Calculated properties

Compound  System  Functional  Remark  Log10 of the rate constant of the reaction from the adsorbed state in s⁻¹ (250 °C)
amorphous SiO2 with 4.1 OH per nm²  reaction MeSH → SMe* + H* (by S-H scission, opening one of the surface's Si-O bonds; MeSH = methanethiol), 1.45 nm² cell, gas at 10 Pa  transition-state theory on optB88-vdW//r2SCAN+rVV10  r2SCAN+rVV10 missed its lab check on sticking probabilities; a lower path may exist; one patch of a glass that a learned potential made; the slab has a lower form; with estimated vibrations  -4.6
amorphous Si3N4 with 4.3 NH2 and 4.3 NH per nm²  reaction N-H* + Ru(C6H6)(chd) → N-Ru(C6H6)(chd·H)* (Ru(C6H6)(chd) = (benzene)(1,3-cyclohexadiene)ruthenium) at a full inhibitor layer of acetylacetone (enol) (bound by Hacac + NH2* → C5H7O2* + NH3; 3.4 per nm²), less one molecule per cell,, 1.16 nm² cell, gas at 10 Pa  transition-state theory on rev-vdW-DF2//r2SCAN+rVV10  not checked against measurements; a spectator ligand has slipped on or left its metal; an unconfirmed saddle; its edge-sharing tetrahedra may be unusually reactive; one patch of a glass that a learned potential made; the slab has a lower form; with estimated vibrations  -10.8